Calculated properties

We ran r²SCAN+U shifted to the HSE06 gap on BiMnO(AsO4) (space group P-1) and found that its refractive index at long wavelengths is 2.00, its electronic permittivity is 4.00, its refractive index at 589 nm is 2.05, its birefringence at long wavelengths is 0.058, its birefringence at 589 nm is 0.062 and its Abbe number is 25.
When FeIn$_{2}$SbO$_{7}$ (space group No. 74) is calculated with r²SCAN+U shifted to the HSE06 gap, the refractive index at long wavelengths is 2.10, the electronic permittivity is 4.42, the refractive index at 589 nm is 2.18, the birefringence at long wavelengths is 0.009, the birefringence at 589 nm is 0.021 and the onset of direct absorption at 1 per μm is 3.05 eV.
When RbHTeOF$_{4}$ (space group No. 15) is calculated with r²SCAN shifted to the HSE06 gap, the refractive index at long wavelengths is 1.55, the electronic permittivity is 2.39, the refractive index at 589 nm is 1.56, the birefringence at long wavelengths is 0.039, the birefringence at 589 nm is 0.042 and the Abbe number is 48.
We ran r²SCAN+rVV10 shifted to the HSE06 gap on C$_{14}$H$_{26}$N$_{4}$O$_{10}$ (space group No. 2) and found that its refractive index at long wavelengths is 1.67, its electronic permittivity is 2.78, its refractive index at 589 nm is 1.70, its birefringence at long wavelengths is 0.167, its birefringence at 589 nm is 0.190 and its Abbe number is 30.
When W$_{2}$MoTe$_{2}$S$_{4}$ (space group No. 156) is calculated with r²SCAN+rVV10 shifted to the HSE06 gap, the refractive index at long wavelengths is 3.69, the electronic permittivity is 13.6, the refractive index at 589 nm is 4.33, the birefringence at long wavelengths is 0.948, the birefringence at 589 nm is 1.402 and the onset of direct absorption at 1 per μm is 1.19 eV.
When Zn$_{3}$BeSe$_{4}$ (space group No. 215) is calculated with r²SCAN shifted to the HSE06 gap, the refractive index at long wavelengths is 2.43, the electronic permittivity is 5.93, the refractive index at 589 nm is 2.56, the Abbe number is 14, the onset of direct absorption at 1 per μm is 3.02 eV and the calculated onset above band gap is 0.03 eV.
We ran r²SCAN shifted to the HSE06 gap on K$_{3}$NpO$_{2}$F$_{5}$ (space group No. 88) and found that its refractive index at long wavelengths is 1.54, its electronic permittivity is 2.37, its refractive index at 589 nm is 1.55, its birefringence at long wavelengths is 0.063, its birefringence at 589 nm is 0.064 and its Abbe number is 58.
We ran r²SCAN shifted to the HSE06 gap on EuGa2(SeO3)4 (space group P2/m) and found that its refractive index at long wavelengths is 1.88, its electronic permittivity is 3.54, its refractive index at 589 nm is 1.97, its birefringence at long wavelengths is 0.055, its birefringence at 589 nm is 0.083 and its onset of direct absorption at 1 per μm is 2.31 eV.
We ran r²SCAN+rVV10 shifted to the HSE06 gap on GdCl$_{3}$ (space group No. 63) and found that its refractive index at long wavelengths is 1.91, its electronic permittivity is 3.66, its refractive index at 589 nm is 1.95, its birefringence at long wavelengths is 0.088, its birefringence at 589 nm is 0.095 and its Abbe number is 38.
When Li6PbI8 (space group Fm-3m) is calculated with r²SCAN shifted to the HSE06 gap + SOC, the refractive index at long wavelengths is 2.17, the electronic permittivity is 4.69, the refractive index at 589 nm is 2.28, the Abbe number is 12, the onset of direct absorption at 1 per μm is 3.51 eV and the calculated onset above band gap is 0.42 eV.
When Ag$_{2}$CuCdBr$_{6}$ (space group No. 1) is calculated with r²SCAN+rVV10 shifted to the HSE06 gap, the refractive index at long wavelengths is 2.57, the electronic permittivity is 6.62, the refractive index at 589 nm is 1.94, the birefringence at long wavelengths is 0.710, the birefringence at 589 nm is 0.254 and the onset of direct absorption at 1 per μm is 1.30 eV.
We ran r²SCAN shifted to the HSE06 gap on Sr3CuTa2O9 (space group C2/m) and found that its refractive index at long wavelengths is 1.94, its electronic permittivity is 3.76, its refractive index at 589 nm is 1.97, its birefringence at long wavelengths is 0.018, its birefringence at 589 nm is 0.019 and its Abbe number is 44.
When KC$_{3}$O$_{4}$N$_{3}$ (space group No. 12) is calculated with r²SCAN shifted to the HSE06 gap, the refractive index at long wavelengths is 2.13, the electronic permittivity is 4.52, the refractive index at 589 nm is 2.70, the birefringence at long wavelengths is 1.110, the birefringence at 589 nm is 2.209 and the onset of direct absorption at 1 per μm is 1.91 eV.
When SnTaNbO$_{6}$ (space group No. 163) is calculated with r²SCAN shifted to the HSE06 gap, the refractive index at long wavelengths is 2.32, the electronic permittivity is 5.40, the refractive index at 589 nm is 2.45, the birefringence at long wavelengths is 0.030, the birefringence at 589 nm is 0.008 and the onset of direct absorption at 1 per μm is 2.93 eV.
When C$_{19}$H$_{14}$O$_{2}$S$_{3}$ (space group No. 2) is calculated with r²SCAN+rVV10 shifted to the HSE06 gap, the refractive index at long wavelengths is 2.01, the electronic permittivity is 4.05, the refractive index at 589 nm is 2.21, the birefringence at long wavelengths is 0.526, the birefringence at 589 nm is 0.845 and the onset of direct absorption at 1 per μm is 2.70 eV.
When Sm$_{3}$Tb$_{5}$N$_{8}$ (space group No. 166) is calculated with r²SCAN shifted to the HSE06 gap, the refractive index at long wavelengths is 3.35, the electronic permittivity is 11.2, the refractive index at 589 nm is 2.81, the birefringence at long wavelengths is 0.006, the birefringence at 589 nm is 0.006 and the onset of direct absorption at 1 per μm is 0.91 eV.
We ran r²SCAN+U shifted to the HSE06 gap on ZnMn3O(PO4)3 (space group P21/m) and found that its refractive index at long wavelengths is 1.89, its electronic permittivity is 3.56, its refractive index at 589 nm is 2.02, its birefringence at long wavelengths is 0.233, its birefringence at 589 nm is 0.371 and its onset of direct absorption at 1 per μm is 2.57 eV.
When BaP2 (space group Pc) is calculated with r²SCAN+rVV10 shifted to the HSE06 gap, the refractive index at long wavelengths is 3.06, the electronic permittivity is 9.36, the refractive index at 589 nm is 3.64, the birefringence at long wavelengths is 0.436, the birefringence at 589 nm is 0.474 and the onset of direct absorption at 1 per μm is 1.50 eV.
We ran r²SCAN shifted to the HSE06 gap on RbNdBeF$_{6}$ (space group No. 11) and found that its refractive index at long wavelengths is 1.46, its electronic permittivity is 2.13, its refractive index at 589 nm is 1.47, its birefringence at long wavelengths is 0.012, its birefringence at 589 nm is 0.012 and its Abbe number is 110.
We ran r²SCAN shifted to the HSE06 gap + SOC on Na$_{3}$NpO$_{4}$(OH)$_{2}$·6H$_{2}$O (space group No. 15) and found that its refractive index at long wavelengths is 1.63, its electronic permittivity is 2.65, its refractive index at 589 nm is 1.66, its birefringence at long wavelengths is 0.129, its birefringence at 589 nm is 0.143 and its Abbe number is 31.
When Sr$_{2}$Am(PO$_{4}$)$_{2}$ (space group No. 166) is calculated with r²SCAN shifted to the HSE06 gap, the refractive index at long wavelengths is 1.80, the electronic permittivity is 3.25, the refractive index at 589 nm is 1.85, the birefringence at long wavelengths is 0.006, the birefringence at 589 nm is 0.017 and the onset of direct absorption at 1 per μm is 2.83 eV.
We ran r²SCAN+U shifted to the HSE06 gap on InUCl6 (space group R-3) and found that its refractive index at long wavelengths is 1.98, its electronic permittivity is 3.93, its refractive index at 589 nm is 2.23, its birefringence at long wavelengths is 0.028, its birefringence at 589 nm is 0.083 and its onset of direct absorption at 1 per μm is 2.42 eV.
We ran r²SCAN shifted to the HSE06 gap on kirchhoffite (CsSi$_{2}$BO$_{6}$) and found that its refractive index at long wavelengths is 1.58, its electronic permittivity is 2.51, its refractive index at 589 nm is 1.59, its birefringence at long wavelengths is 0.010, its birefringence at 589 nm is 0.010 and its Abbe number is 84.
We ran r²SCAN shifted to the HSE06 gap on SrSiN$_{2}$ (space group No. 33) and found that its refractive index at long wavelengths is 2.10, its electronic permittivity is 4.41, its refractive index at 589 nm is 2.15, its birefringence at long wavelengths is 0.027, its birefringence at 589 nm is 0.033 and its Abbe number is 29.